Simulation summary

Na6CS in P-6m2, no. 187
functional: DFT-PBE
remark: doubtful: it includes the strain energy of another functional's geometry
ΔEf: 0.13 eV atom⁻¹

ZrPtS4 in P3m1
functional: PBE+D3(BJ)
softest optical mode frequency at q = 0 (negative if unstable): 27.25 1/cm

NbGaTe4 in P2/m, no. 10
functional: PBE+D3(BJ)
cell volume per atom: 26.8 Å³/atom

wurtzite aluminium nitride, +1% biaxial strain in the (0001) plane
functional: HSE06@PBE
calculated Eg^dir: 5.319 eV
measured: unstrained AlN (adamantine, P63mc): band gap 6.2 eV (300 K)